thermal (non-plasma) ALD of Ni onto Ni(111) with sequential Ni(iPr-dad)2 and O2 exposures, Ni(iPr-dad)2 first, doses: 10 Pa for 2 s then 100 Pa for 10 s, with 5 s purges, iPr-dad: 1,4-diisopropyl-1,4-diazabutadiene by a mean-field microkinetic model on r2SCAN+rVV10//rev-vdW-DF2 (worse than guessing on published processes) (remark: this model missed its lab check; the growth of metal is probably false, as such processes give oxides; the model has no sink for the precursor's carbon, so any that stays limits growth; saturation is unsure, as dense layers rebuild the surface; no growth of Ni, with solid NiO favoured; that may be false, as this functional puts deposition too far uphill) → net Ni GPC at 100 °C 0.00 atoms/nm², net Ni GPC at 200 °C 0.00 atoms/nm²